{"compound": "BAl3N4", "space_group": "Cm, No. 8", "method": "DFT (LDA)", "remark": "doubtful", "me* [m_0]": 0.75}